Q: What does r2SCAN meta-GGA give for interstitial H in C (space group Fd-3m) (charge -1, D3d symmetry, atom: the defect's H, with 2 C as neighbours)?
A: The on-site force constant along the stiffest axis (all other atoms fixed) is 21.1 eV/Å², the middle eigenvalue of the on-site force-constant matrix with all other atoms held fixed is 7.69 eV/Å², the on-site force constant along the softest direction (all other atoms fixed) is 7.63 eV/Å² and the E_ZP(H) − E_ZP(D) in the harmonic approximation is 94 meV.

Q: What does r2SCAN meta-GGA give for Sc on Si's site next to interstitial C in 4H-SiC (space group P63mc) (4H polytype, charge +1, Cs symmetry, atom: the defect's C, with 1 C, 1 Si and 1 Sc as neighbours)?
A: The on-site force constant along the stiffest axis (all other atoms fixed) is 72.3 eV/Å², the middle eigenvalue of the on-site force-constant matrix with all other atoms held fixed is 15.7 eV/Å² and the on-site force constant along the softest direction (all other atoms fixed) is 6.11 eV/Å².

Q: What does r2SCAN meta-GGA give for the N_Ge–H_i complex in diamond-cubic Ge (at the measured lattice, charge 0, C3v symmetry, atom: the defect's H, with 1 N as neighbours)?
A: The on-site force constant along the stiffest axis (all other atoms fixed) is 24.5 eV/Å², the middle eigenvalue of the on-site force-constant matrix with all other atoms held fixed is 4.19 eV/Å², the on-site force constant along the softest direction (all other atoms fixed) is 4.19 eV/Å² and the E_ZP(H) − E_ZP(D) in the harmonic approximation is 83 meV.

Q: What does r2SCAN meta-GGA give for the N_i–N_i complex in m-HfO2 (charge +4, Ci symmetry, atom: one of the defect's two N, with 2 O, 1 N and 4 Hf as neighbours)?
A: The on-site force constant along the stiffest axis (all other atoms fixed) is 37.9 eV/Å², the middle eigenvalue of the on-site force-constant matrix with all other atoms held fixed is 28.9 eV/Å² and the on-site force constant along the softest direction (all other atoms fixed) is 24.1 eV/Å².

Q: What does r2SCAN meta-GGA give for the N_O–H_i complex in low quartz (SiO2) (charge 0, C1 symmetry, atom: the defect's N, with 1 H and 2 Si as neighbours)?
A: The on-site force constant along the stiffest axis (all other atoms fixed) is 55.7 eV/Å², the middle eigenvalue of the on-site force-constant matrix with all other atoms held fixed is 53.2 eV/Å² and the on-site force constant along the softest direction (all other atoms fixed) is 6.81 eV/Å².

Task: estimate the r2SCAN meta-GGA result for the C_O–N_O complex in α-Al2O3 (space group #167) (charge +3, C1 symmetry, atom: the defect's C, with 1 N, 1 O and 2 Al as neighbours).
Answer: on-site force constant along the stiffest axis (all other atoms fixed) 58.0 eV/Å², middle eigenvalue of the on-site force-constant matrix with all other atoms held fixed 22.1 eV/Å² and on-site force constant along the softest direction (all other atoms fixed) 10.3 eV/Å²

Q: What does r2SCAN meta-GGA give for the C_Si–Va_Si complex in Si-I (charge -1, Cs symmetry, atom: the defect's C, with 3 Si as neighbours)?
A: The on-site force constant along the stiffest axis (all other atoms fixed) is 22.6 eV/Å², the middle eigenvalue of the on-site force-constant matrix with all other atoms held fixed is 22.1 eV/Å² and the on-site force constant along the softest direction (all other atoms fixed) is 4.59 eV/Å².

Task: estimate the r2SCAN meta-GGA result for Cl on O's site next to Y on Zr's site in monoclinic ZrO2 (space group P21/c) (charge +4, at a 3-fold site of O, C1 symmetry, atom: the defect's Cl, with 4 O, 3 Zr and 1 Y as neighbours) (remark: the structure may be metastable in r2SCAN; may depend on the cell's size and k-points).
Answer: on-site force constant along the stiffest axis (all other atoms fixed) 27.8 eV/Å², middle eigenvalue of the on-site force-constant matrix with all other atoms held fixed 16.3 eV/Å² and on-site force constant along the softest direction (all other atoms fixed) 14.3 eV/Å²

Task: estimate the r2SCAN meta-GGA result for the O_N–P_Si complex in β-Si3N4 (space group #176) (charge 0, Cs symmetry, atom: the defect's O, with 2 Si as neighbours).
Answer: on-site force constant along the stiffest axis (all other atoms fixed) 46.2 eV/Å², middle eigenvalue of the on-site force-constant matrix with all other atoms held fixed 16.1 eV/Å² and on-site force constant along the softest direction (all other atoms fixed) 7.58 eV/Å²

Task: estimate the r2SCAN meta-GGA result for the Mg_Zn–H_i complex in wurtzite ZnO (space group #186) (charge +1, Cs symmetry, atom: the defect's H, with 1 O as neighbours).
Answer: on-site force constant along the stiffest axis (all other atoms fixed) 47.7 eV/Å², middle eigenvalue of the on-site force-constant matrix with all other atoms held fixed 1.38 eV/Å², on-site force constant along the softest direction (all other atoms fixed) 1.30 eV/Å² and E_ZP(H) − E_ZP(D) in the harmonic approximation 84 meV

Q: What does r2SCAN meta-GGA give for a vacancy of O next to interstitial H in InGaZnO4 (space group P2/m) (Ga and Zn ordered in rows, charge +1, Cs symmetry, atom: the defect's H, with 1 Ga and 2 Zn as neighbours)?
A: The on-site force constant along the stiffest axis (all other atoms fixed) is 4.95 eV/Å², the middle eigenvalue of the on-site force-constant matrix with all other atoms held fixed is 3.09 eV/Å², the on-site force constant along the softest direction (all other atoms fixed) is 2.49 eV/Å² and the E_ZP(H) − E_ZP(D) in the harmonic approximation is 52 meV.

Q: What does r2SCAN meta-GGA give for the Va_Mg–H_i complex in rock-salt MgO (charge -1, C4v symmetry, atom: the defect's H, with 1 O as neighbours)?
A: The on-site force constant along the stiffest axis (all other atoms fixed) is 42.1 eV/Å², the middle eigenvalue of the on-site force-constant matrix with all other atoms held fixed is 2.41 eV/Å², the on-site force constant along the softest direction (all other atoms fixed) is 2.39 eV/Å² and the E_ZP(H) − E_ZP(D) in the harmonic approximation is 88 meV.

Task: estimate the r2SCAN meta-GGA result for O on As's site next to interstitial H in zinc-blende AlAs (space group F-43m) (charge 0, Cs symmetry, atom: the defect's H, with 2 Al as neighbours) (remark: further local modes may be missing).
Answer: on-site force constant along the stiffest axis (all other atoms fixed) 9.54 eV/Å², middle eigenvalue of the on-site force-constant matrix with all other atoms held fixed 1.97 eV/Å², on-site force constant along the softest direction (all other atoms fixed) 1.37 eV/Å² and E_ZP(H) − E_ZP(D) in the harmonic approximation 53 meV

Task: estimate the r2SCAN meta-GGA result for the O_N–H_i complex in 2H-AlN (charge 0, Cs symmetry, atom: the defect's H, with 3 Al as neighbours).
Answer: on-site force constant along the stiffest axis (all other atoms fixed) 13.8 eV/Å², middle eigenvalue of the on-site force-constant matrix with all other atoms held fixed 8.35 eV/Å², on-site force constant along the softest direction (all other atoms fixed) 5.89 eV/Å² and E_ZP(H) − E_ZP(D) in the harmonic approximation 84 meV

Q: What does r2SCAN meta-GGA give for the H_i–H_i complex in hafnon (HfSiO4) (charge -2, C2 symmetry, atom: one of the defect's two H, with 2 Si as neighbours)?
A: The on-site force constant along the stiffest axis (all other atoms fixed) is 15.6 eV/Å², the middle eigenvalue of the on-site force-constant matrix with all other atoms held fixed is 6.83 eV/Å², the on-site force constant along the softest direction (all other atoms fixed) is 3.82 eV/Å² and the E_ZP(H) − E_ZP(D) in the harmonic approximation is 79 meV.

Q: What does r2SCAN meta-GGA give for the O_N–H_i complex in wurtzite GaN (space group #186) (charge 0, Cs symmetry, atom: the defect's O, with 4 Ga and 1 H as neighbours)?
A: The on-site force constant along the stiffest axis (all other atoms fixed) is 17.0 eV/Å², the middle eigenvalue of the on-site force-constant matrix with all other atoms held fixed is 14.2 eV/Å² and the on-site force constant along the softest direction (all other atoms fixed) is 5.81 eV/Å².

Task: estimate the r2SCAN meta-GGA result for the C_O defect in c-In2O3 (charge +2, C1 symmetry, atom: the defect's C, with 2 O and 2 In as neighbours).
Answer: on-site force constant along the stiffest axis (all other atoms fixed) 60.8 eV/Å², middle eigenvalue of the on-site force-constant matrix with all other atoms held fixed 47.4 eV/Å² and on-site force constant along the softest direction (all other atoms fixed) 9.13 eV/Å²

Task: estimate the r2SCAN meta-GGA result for the C_O–Ga_i complex in beta-Ga2O3 (space group #12) (charge +1, at a 3-fold site of O and a 4-fold site of Ga, C1 but nearly Cs symmetry, atom: the defect's C, with 4 Ga as neighbours).
Answer: on-site force constant along the stiffest axis (all other atoms fixed) 35.1 eV/Å², middle eigenvalue of the on-site force-constant matrix with all other atoms held fixed 23.2 eV/Å² and on-site force constant along the softest direction (all other atoms fixed) 21.8 eV/Å²

Task: estimate the r2SCAN meta-GGA result for interstitial H next to interstitial H in HfZrO4 (space group Pc) (polar orthorhombic phase, Hf and Zr in alternate (001) planes, charge 0, C1 symmetry, atom: one of the defect's two H, with 1 H, 1 Zr and 2 Hf as neighbours).
Answer: on-site force constant along the stiffest axis (all other atoms fixed) 33.5 eV/Å², middle eigenvalue of the on-site force-constant matrix with all other atoms held fixed 3.18 eV/Å², on-site force constant along the softest direction (all other atoms fixed) 1.23 eV/Å² and E_ZP(H) − E_ZP(D) in the harmonic approximation 71 meV